V3PN (Cmcm, No. 63), r2SCAN-optimized geometry with lattice parameters a < c < b / r2SCAN + Boltzmann transport with a constant mean free path (remark: this method missed its lab check) / Hall carrier concentration nH at 295 K (from the magnitude of the mean RH) 3.78 ×10²² cm⁻³ / μH/λ at 295 K (mean free path λ in nm) 1.43 cm²/(V s)
Ta3Li2N5 (C2/m, No. 12), r2SCAN-relaxed structure, b < c < a / r2SCAN + spin-orbit coupling + Boltzmann transport with a constant mean free path (remark: the same calculation in r2SCAN missed its lab check; so anisotropic that a polycrystal's value can lie far from the mean) / Hall carrier concentration nH at 295 K (from the magnitude of the mean RH) 1.19 ×10²² cm⁻³ / μH/λ at 295 K (mean free path λ in nm) 2.30 cm²/(V s)